With DFT (r2SCAN), we obtain for As substituting for Se in Cu3NbS3Se (space group R3m) (1 in 4) an energy of substitution of 1.81 eV.
With DFT-PBEsol, we obtain for Ca substituting for Sc (site 1 of 3) in ScAlN2 (space group P4mm) (1 in 12) an energy of substitution of 4.21 eV.
Calculations on Bi substituting for Ge in pyrite-type GeN2 (space group Pa-3) (1 in 8) with hybrid DFT (HSE06) (remark: doubtful: it includes the strain energy of another functional's geometry) yield an energy of substitution of 5.68 eV.
Calculations on a palladium-for-vanadium substitution (Pd(V)) in VIr3 (space group Pm-3m) (1 of 8 replaced) with DFT-PBEsol yield an energy of substitution of 2.56 eV.
Calculations on a germanium-for-silicon substitution (Ge(Si)) in Ba3Ga2Si2 (space group C2/m) (1 of 10 replaced) with DFT-PBEsol (remark: doubtful: it relaxed to a cell whose proportions differ from the given one's by over 8%) yield an energy of substitution of -0.37 eV.
With DFT (r2SCAN), we obtain for a hafnium-for-calcium substitution (Hf(Ca)) (16-fold site) in Ca3Au2Ga7 (space group C2/m) (1 of 9 replaced) an energy of substitution of 0.83 eV.
Calculations on an antimony-for-zinc substitution (Sb(Zn)) (4-fold site) in Zn2HfO4 (space group Imma) (1 of 8 replaced) with DFT-PBEsol yield an energy of substitution of 3.09 eV.
With r²SCAN+D3(BJ)-ATM, we obtain for a gallium-for-aluminum substitution (Ga(Al)) in hexagonal CsAlF4 (space group P-62m) (1 of 6 replaced) an energy of substitution of 3.82 eV.
With rVV10, we obtain for a selenium-for-iodine substitution (Se(I)) (site 2 of 5) in NbI5 (space group P21/c) (1 of 20 replaced) an energy of substitution of 1.23 eV.
With PET-OMat-S (machine-learned potential), we obtain for a nickel-for-chromium substitution (Ni(Cr)) in TaNb2CrN2 (space group P4/nmm) (1 of 8 replaced) an energy of substitution of 0.58 eV.
With SG4, we obtain for Al substituting for Ga (16-fold site) in Y7Ga3N2 (space group P2/m) (1 in 6) (remark: doubtful: it includes the strain energy of another functional's geometry) an energy of substitution of 0.36 eV.
With TM, we obtain for Ti substituting for Hf (next to 4 C and 2 N) in Hf2NbCN2 (space group I4mm) (1 in 10) (remark: doubtful: it includes the strain energy of another functional's geometry) an energy of substitution of 0.14 eV.